Computed values

## CoNi3 (C2/m)
EAM (force field) results
volume: 11.0 Å3/atom

## HfTiAg10 (I4/mmm)
r2SCAN+SOC results
volume: 17.5 Å3/atom

## Sc2TeSe (P-6m2)
DFT-PBEsol results
volume: 22.1 Å3/atom

## Rb4KF5 (I4/m)
SevenNet-0 (machine-learned potential) results
volume: 22.9 Å3/atom